Calculated properties

We ran rev-vdW-DF2 on an ordered monolayer of the thiol C11H24OS (R-SH → RS* + ½ H2, R = 11-hydroxyundecyl) on unmodified platinum (111) (4.28 molecules per nm², 2 per cell) (remark: this kind of calculation missed its lab check; such changes were mostly too negative) and found that its ΔΦ is -2.23 eV.

When C on O's site (1.0 Å outside the electrode's outer plane; nearest its centre are C at 0.0 Å, O at 1.4 Å and N at 1.4 Å) in a stack of stack of HfO$_2$ (monoclinic, (010) orientation) between TiN(001) electrodes with its oxygen content raised by 7.5 atoms/nm² is calculated with PBEsol on r²SCAN geometries (remark: atoms' shifts narrowly missed their lab check; one small model of the interface; includes a wider rearrangement of the stack; atoms move off their sites), the initial-state shift in the 1s binding energy of one oxygen atom caused by the defect centered 1.4 Å away is 0.80 eV, the initial-state shift in the 1s binding energy of one nitrogen atom caused by the defect centered 1.4 Å away is 1.37 eV, the initial-state shift in the 2p binding energy of one titanium atom caused by the defect centered 2.1 Å away is -0.17 eV, the initial-state shift in the 2p binding energy of one titanium atom caused by the defect centered 2.2 Å away is -0.51 eV, the initial-state shift in the 4f binding energy of one hafnium atom caused by the defect centered 2.5 Å away is 0.39 eV and the defect-induced O 1s XPS binding energy shift in the initial-state approximation for the one atom of the lower-valued of 2 types located 2.7 Å from the center of the defect is -0.02 eV.

We ran r2SCAN meta-GGA on a Zn atom (with a share of the trapped electrons; neighbours O at 1.90, 1.94 and 1.99 Å; nearest metal In at 2.54 Å; 2.31 Å from the defect) at interstitial H (charge -1; as a hydroxyl; nearest metals Zn at 2.3 Å, Zn at 2.5 Å, In at 2.6 Å, In at 2.6 Å and In at 2.8 Å) in amorphous In-Zn oxide (In:Zn = 1:2) (remark: a learned potential made the glass; it may ionize in a larger cell; metals trap two of the electrons, and in HSE06 such forms are almost never as stable as charge +1; includes a lasting rearrangement of the glass) and found that its Δn$_s$ in the atomic sphere relative to the same atom without the defect is 0.10.

We ran HSE06 hybrid DFT on an O-vacancy–2H complex near the interface of a Si$_4$O$_5$N$_2$ overlayer on Si(001) (0.3 Å into the amorphous Si4O5N2 from interface 1) (remark: one site in one model; its depth differs with its charge; this method missed its lab check) and found that its one third of the trace of the 29Si hyperfine tensor A, atom with the most spin, charge state +1 is -236.4 MHz.

When Cr in an interstitial position in sinoite (disilicon dinitride oxide) (in the lowest form on its migration path) is calculated with DFT (PBEsol) (remark: the supercell may bias an open shell's anisotropy; not checked against measurements), the lowest of the three principal elastic dipole components, charge +1, Fermi level pinned to the VBM (positive = lattice dilation) is -4.9 eV, the intermediate principal value of the elastic dipole tensor (positive = expansive) for charge state +1, Fermi level at the VBM is -4.2 eV and the largest principal value of the elastic dipole tensor in charge state +1 with the Fermi level at the VBM (positive for lattice expansion) is -3.0 eV.

We ran r2SCAN meta-GGA on vacancy-mediated Mg diffusion in niobium diboride (P6/mmm) (on Nb's site, paired with a vacancy of Nb) (remark: not checked against measurements; the ideal crystal is unstable in this method; activation energies built on it missed their lab check) and found that its migration barrier within the (001) plane is 6.23 eV, its E$_m$ (3D), upper bound is 8.55 eV and its highest saddle-point energy for solute jumps, relative to the most stable solute–vacancy pair is 2.84 eV.

We ran r²SCAN+rVV10//rev-vdW-DF2 on the reaction Ti(CH3)Cl3* → Ti(CH3)Cl2* + Cl* on Al-terminated γ-TiAl(110) precovered with 6.6 C2H5 per nm² (1.37 nm² cell) (remark: the same calculation in rev-vdW-DF2 missed its lab check on clean surfaces' barriers; the surface itself rearranges; an adsorbed state may be short-lived; the barrier may be far too high, as the path may not begin at the reactant's lowest pose; the layer rearranges into a higher form than its reference, and a lower one may exist; may include a further rebuilding of the surface; the barrier may be far too high, as the top wasn't joined to the reactant; no saddle, as the path falls straight to the products; the slab's lower magnetic state isn't used) and found that its E$_a$ along the proposed path (from the adsorbed reactant) is 1.53 eV.

When near-interface Al_Si in SiO$_2$/4H-SiC (polar faces) (1.3 Å into the amorphous SiO2 from interface 2, the C face, (000-1), of 4H-SiC against SiO2, at a site bonded to 1 C + 3 O) is calculated with TASK (remark: one site in one model; one charge is only metastable; the same calculation in HSE06 missed its lab check), the thermodynamic transition level ε(+1/0) relative to the 4H-SiC valence band maximum is -0.69 eV.

When a Ga atom (bonded to 4 O; 2.49 Å from the defect) at an O vacancy (charge +2; the missing O was bonded to 3 Ga; nearest metals Ga at 1.8 Å, Ga at 2.5 Å, Ga at 2.5 Å, Ga at 2.5 Å and Ga at 3.1 Å) in amorphous Ga2O3 is calculated with r2SCAN meta-GGA (remark: not checked against measurements; a learned potential made the glass; includes a lasting rearrangement of the glass; without the cell's charged background, about 0.2 eV higher per unit of positive charge; with the core hole its sign may differ), the initial-state Ga 1s core-level binding energy shift relative to the Ga average in the defect-free film is 0.34 eV and the initial-state Ga 1s core-level binding energy shift relative to the same atom in the defect-free structure is 0.42 eV.

When the aqueous cleavage of the Ge-H bond of GeH(SiH3)2-H (a cluster model of SiGe) by NH2O⁻ (3 further explicit waters, etchant at 1 mol/L, direct path with no adduct) is calculated with ωB97M-V/C-PCM//B3LYP-D4 (remark: this method missed its lab check; the change with temperature is unreliable; ωB97M-V's barriers for Ge and SiGe are far above those from measured etch rates), the log10 of the pseudo-first-order Eyring rate constant per bond in s⁻¹ at 80 °C and 1 mol/L etchant is -6.0.

We ran r²SCAN ΔSCF on r²SCAN+rVV10 geometries on a surface Al atom (bonded to 6 Al, and to Cl of the adsorbate; 0.3 Å above the adsorbate-free surface's top heavy atom) beside the adsorbed product of the step BCl3 → BCl2* + Cl* on Al(111) (clean surface) (coverage 0.91 per nm²) (remark: its lab check passed, but had no case like this; the product may have lower forms) and found that its E$_B$(Al 2p3/2) (E$_F$ = 0, calibrated to one experimental line) is 73.03 eV, its Al 2p3/2 relative binding energy (substrate line set to zero) is 0.38 eV, its Al 2p3/2 CLS in the initial-state approximation, relative to the substrate peak is 0.27 eV and its ΔBE_final(Al 2p3/2) vs. substrate peak is 0.11 eV.

When the reaction Zn-O + H2S → Zn-SH + H-O of one molecule with one Zn-O bond in amorphous InGaZnO4 (at one 2.01 Å bond picked as typical, with the attacked Zn bonded to 4 O, and the leaving O to 2 Zn and 2 In at angles of 107°, 118° and 127° to the bond) is calculated with rev-vdW-DF2 on r²SCAN+rVV10 geometries (remark: the same calculation in r2SCAN+rVV10 missed its lab check on reaction energies; a learned potential made the glass; other bonds change too; the search is unsure in glasses with a metal; the molecule falls apart with no barrier), the energy of the product minus that of the free molecule plus the empty glass is 2.24 eV.

We ran r2SCAN meta-GGA on an O atom (bonded to 3 Ga; 3.04 Å from the defect) at interstitial H (charge -1; as H on metal; nearest metals Ga at 1.5 Å, Zn at 2.4 Å, Ga at 2.5 Å, Ga at 2.9 Å and Ga at 3.3 Å) in amorphous GaZnO_x (Ga/Zn = 2/1) (remark: not checked against measurements; a learned potential made the glass; usually not the lowest form at this charge; without the cell's charged background, about 0.2 eV higher per unit of positive charge; with the core hole its sign may differ) and found that its initial-state O 1s core-level binding energy shift relative to the O average in the defect-free film is -0.31 eV and its initial-state O 1s core-level binding energy shift relative to the same atom in the defect-free structure is 0.07 eV.

When thermal (plasma-free) ALD of Mo on Mo(111), MoCl$_4$ + B$_2$H$_6$ chemistry (doses: 10 Pa for 2 s then 100 Pa for 10 s, with 5 s purges) is calculated with a mean-field microkinetic model on r²SCAN+rVV10//rev-vdW-DF2 (worse than guessing on published processes) (remark: this model missed its lab check; saturation is unsure, as dense layers rebuild the surface; self-limited growth, with solid MoB favoured), the net growth per cycle of molybdenum at a deposition temperature of 300 °C is 1.2 atoms/nm².

When the dissociation of adsorbed HI into adsorbed H and I on Ru(0001) with 6.9 preadsorbed CH$_3$ per nm² (1.02 nm² cell) is calculated with rev-vdW-DF2 (remark: not checked against measurements), the energy of reaction with all species adsorbed separately is -2.12 eV.

We ran DFT (PBEsol) on an unsupported (100) film with a thickness of 0.52 nm, made of nickel (Fm$\bar{3}$m) (3 atomic layers) and found that its largest local magnetic moment on any atom is 0.73 Bohr magnetons, its min. on-site moment μ$_{min}$ (negative if antiparallel to μ$_{max}$) is 0.63 Bohr magnetons and its net total of the atom-resolved magnetic moments (3-atom cell) is 2.09 Bohr magnetons.